DFT results

monoclinic hafnia, substitutional P on the Hf site, overall spin moment 1 μB when the defect charge is 0, 0 μB when it is -1 by r²SCAN (remark: one charge is never the lowest (negative U); such values missed their lab check) => E(q = 0, Req of q = -1) − E(q = 0, Req of q = 0) 1.13 eV, Huang-Rhys parameter for charge state 0, from the relaxed geometry of charge state -1 24, accepting-mode phonon energy ħΩ for charge state 0, along the 0/-1 configuration coordinate 42 meV, E(q = -1, Req of q = 0) − E(q = -1, Req of q = -1) 1.28 eV, Huang-Rhys parameter for charge state -1, from the relaxed geometry of charge state 0 26, accepting-mode phonon energy ħΩ for charge state -1, along the 0/-1 configuration coordinate 43 meV